Computed values

| Formula | Space group | observed | Theory | Result |
|---|---|---|---|---|
| KH2At | P21/m | - | r²SCAN+rVV10 | electron effective mass along the a axis 0.30 m0; effective electron mass in the b direction 0.44 m0; out-of-plane (⊥ ab) electron effective mass m* 1.1 m0 |
| AgTaO3 | P4/mbm | - | r2SCAN | conduction-band effective mass parallel to the ab plane 0.60 m0; electron effective mass along c 0.31 m0 |
| K5PaO5 | C2/m, No. 12 | - | r2SCAN | effective electron mass in the b direction 0.70 m0; effective electron mass at 8° to the c direction 0.88 m0; m_e* at 8° from the (100) plane normal 1.1 m0 |
| Bi2O2IBr | P4mm, No. 99 | - | r²SCAN+rVV10 | conduction-band effective mass parallel to the ab plane 0.25 m0; electron effective mass along c 2.0 m0 |
| InS | R3m | InS (orthorhombic, Pnnm): electron mass = 0.4 m_e | r²SCAN+rVV10 | conduction-band effective mass parallel to the ab plane 0.21 m0; electron effective mass along c 0.16 m0 |
| SrCa3Se4 | P4/mmm, No. 123 | - | r²SCAN+rVV10 | conduction-band effective mass parallel to the ab plane 0.39 m0; electron effective mass along c 0.41 m0 |
| CaGaTaO5 | C2/c, No. 15 | - | r2SCAN | effective electron mass at 3° to the c direction 0.55 m0; m_e* at 3° from the (100) plane normal 1.1 m0; effective electron mass in the b direction 1.4 m0 |
| NiSb2O4 | P42/mbc | - | r²SCAN+U | conduction-band effective mass parallel to the ab plane 3.1 m0; electron effective mass along c 0.40 m0 |
| CaSc2Se4 | Cmcm | - | r2SCAN | electron effective mass along the a axis 0.33 m0; effective electron mass in the b direction 0.99 m0; electron effective mass along c 1.6 m0 |
| LiTlZrF6 | P-31c, No. 163 | - | r2SCAN | conduction-band effective mass parallel to the ab plane 1.7 m0; electron effective mass along c 2.4 m0 |
| SrMg2H6 | P4/mmm | - | r2SCAN | conduction-band effective mass parallel to the ab plane 0.46 m0; electron effective mass along c 0.54 m0 |
| V(PO4)(OH) | C2/c, No. 15 | - | r²SCAN+U | electron m* at 11° relative to the a–b plane normal 1.6 m0; effective mass of electrons at an angle of 11° to the crystallographic a axis 2.2 m0; effective electron mass in the b direction 5.4 m0 |
| KPbPmBr6 | P-31c, No. 163 | - | r²SCAN+rVV10 | conduction-band effective mass parallel to the ab plane 12 m0; electron effective mass along c 19 m0 |
| RaPuCl6 | R-3 | - | r²SCAN+rVV10 | conduction-band effective mass parallel to the ab plane 46 m0; electron effective mass along c 20 m0 |
| DyUSe4 | C2/m, No. 12 | - | r²SCAN+rVV10 | effective electron mass in the b direction 4.0 m0; effective electron mass at 9° to the c direction 9.0 m0; m_e* at 9° from the (100) plane normal 22 m0 |
| LiAcTeO5 | C2/c, No. 15 | - | r2SCAN | effective mass of electrons at an angle of 14° to the crystallographic a axis 0.47 m0; effective electron mass in the b direction 0.62 m0; electron m* at 14° relative to the a–b plane normal 0.72 m0 |
| LiLa2CrO6 | P-1, No. 2 | - | r²SCAN+U | electron effective mass along an axis tilted 4 degrees from [110] 5.3 m0; electron effective mass along an axis tilted 4 degrees from [1−10] 6.9 m0 |
| K2LiHoCl6 | P2_1/c, No. 14 | - | r²SCAN+rVV10 | effective electron mass in the b direction 4.9 m0; electron m* at 15° relative to the a–b plane normal 5.5 m0; effective mass of electrons at an angle of 15° to the crystallographic a axis 13 m0 |
| LiCd2AlTe4 | I-4, No. 82 | - | r²SCAN+rVV10 | conduction-band effective mass parallel to the ab plane 0.17 m0; electron effective mass along c 0.21 m0 |
| K3Ba2RuO6 | C2/m, No. 12 | - | r2SCAN | electron effective mass along the a axis 4.0 m0 |
| Ba5V2O4S8 | Cmce, No. 64 | - | r2SCAN | electron effective mass along the a axis 2.6 m0; effective electron mass in the b direction 4.2 m0; electron effective mass along c 7.7 m0 |
| Sr3Ag2Br8 | C2/m, No. 12 | - | r²SCAN+rVV10 | effective electron mass in the b direction 0.36 m0; effective mass of electrons at an angle of 18° to the crystallographic a axis 0.55 m0; electron m* at 18° relative to the a–b plane normal 0.61 m0 |
| Mg4NiO5 | C2/m | - | r²SCAN+U | effective electron mass in the b direction 2.9 m0; electron m* at 15° relative to the a–b plane normal 9.5 m0; effective mass of electrons at an angle of 15° to the crystallographic a axis 13 m0 |
| CuInUSe3 | Cmcm, No. 63 | - | r²SCAN+rVV10 | electron effective mass along c 1.7 m0; electron effective mass along the a axis 2.0 m0; effective electron mass in the b direction 5.9 m0 |